Calculated properties

LDA+U run on K2NaCoN6O12 [Fm-3], neutral vacant N site, supercell of 44 atoms finished: net μ_spin per cell = 1 μB, highest spin moment of any atom = 0.500 μB
PBEsol run on Rh2Co5Ni intermetallic [R3m] finished: theoretical bandgap energy = 0.00 eV
SevenNet-l3i5 (machine-learned potential) run on niobium nickel arsenide NbNiAs [Pnma], (001) face, slab thickness = 14.4 Å finished: surface energy γ = 1.40 J m⁻²
PBEsol run on Ag3CuAl2 intermetallic [P4mm] finished: electronic density of states near the Fermi level (within about 0.2 eV) = 0.243 states/eV per atom
v2-sregTM run on vanadium chromium iridium silicide VCrIrSi [F-43m] finished: theoretical bandgap energy = 0.00 eV
r2SCAN run on La3Co2Ni4 [C2/m], (010) surface, 4.0 Å film finished: net spin moment = 0.35 μ_B/atom
HSE06 run on zirconium vanadium bismuth carbide Zr6V5BiC2 [R3m], intermediate pair (remark: doubtful: it includes the strain energy of another functional's geometry) finished: pair interaction energy (negative = attractive) = -0.073 eV
PBEsol run on SrPtAl6 intermetallic [P4/mmm] finished: electronic density of states near the Fermi level (within about 0.4 eV) = 0.297 states/eV per atom